Formula, Method, Remark, Minimum adatom–Al distance in the ground-state adsorption geometry [Å], "Adsorption height at the most stable site, measured from the clean surface's topmost atom [Å]", "abs(μ_spin) on the adatom (Hirshfeld, lowest site) [μB]"
a single Mo adatom on Al(111) under 1.5% of biaxial compression, r2SCAN+rVV10, a lower site may have been missed; functionals disagree on its spin, 2.50, 1.78, 2.86